Calculated properties

Formula	Symmetry	Case	observed	Functional	Remark	Result
Cu1 Mg30 O32 Sr1	P4/mmm	-	-	r²SCAN+U	-	shear modulus of elasticity 121 GPa; elastic modulus 291 GPa
wurtzite BeTe	P63mc	-	-	a search for surface states (r²SCAN+rVV10)	may differ on a face or cut of like energy	computed energy range of the band gap covered by surface states 0.20 eV; computed energy by which filled surface states extend into the bandgap 0.00 eV; computed intrusion of empty surface bands into the bulk gap 0.20 eV
Hg3 Mg8 Tc1 Te12	P1	elements: Mg and Tc	-	r²SCAN+rVV10	-	lowest Mg–Tc antisite pair formation energy -0.17 eV
In6 Li6 Mg6 Se1 Te17	P1	-	-	r2SCAN	-	ρ 4.33 g cm⁻³; energy above the convex hull of competing phases 28 meV atom⁻¹; E_coh 2.96 eV per atom
Al1 Li1 Sb2 Se2 Sr3(10-1) slab	P2₁/c	-	-	r²SCAN+rVV10	-	surface formation energy 0.66 J m⁻²
tin tungstate (SnWO₄)	C2/c	-	SnWO4 (β (cubic), P213): band gap 2.7 eV (direct, approximate); SnWO4 (β, cubic, P213): band gap 2.6 eV	HSE06	-	computed minimum direct band gap 3.49 eV; computed band gap in the presence of spin-orbit coupling 3.40 eV
S12 Se2 Zr7	P-3	-	-	r²SCAN+rVV10	-	computed minimum direct band gap 1.28 eV
C3 Si1 V4	P6₃/mmc	-	-	r2SCAN	-	ρ 5.52 g cm⁻³; energy above the convex hull of competing phases 66 meV atom⁻¹; E_coh 6.34 eV per atom; electronic density of states at the Fermi level N(E_F) 0.71 per eV per atom